According to RPBE at r2SCAN's lattice, a vacancy of O next to interstitial H in Cu2O (Pn-3m) (charge -1, C2v symmetry) has an average H–Cu bond length (2 bonds of the defect H, 72-site supercell, single k-point) of 1.699 Å.